Calculated properties

HSE06-D3(BJ)//r2SCAN+rVV10 gives 4H-SiC(0001), with one OH on each top Si atom (1.80 nm² cell) (remark: on the hexagonally stacked one of this polytype's two terraces) a highest occupied level of the slab (relative to vacuum) of -6.27 eV and a lowest unoccupied level of the slab (relative to vacuum) of -2.90 eV.